Task: estimate the HSE06 (relaxed in HSE06) result for vacant O site in low-density amorphous InGaZnO4 (mass density 5.53 g/cm³) (sample #3, 168 atoms) (remark: a learned potential made the glass; not checked against measurements; the RPA puts such levels lower in energy).
Answer: Ec − E(+2/0), lowest-energy site for each charge state -0.03 eV